Calculated properties

Crystal	Theory	Shortest Ir-Ir distance [Å]
the Σ57 (871)[-111] symmetric tilt grain boundary in fcc Ir	r2SCAN	2.48